First-principles data

Compound & Space group & Case & Method & Lowest optical phonon at the zone centre (negative if imaginary) [cm⁻¹] \\
\hline
half-Heusler yttrium platinum antimonide & - & ε_biax = -2% in the (001) plane & r2SCAN+SOC & 130.3 \\
Cd2SeTe & P3m1 & +3% biaxial strain in the (0001) plane & PBE & 27.82 \\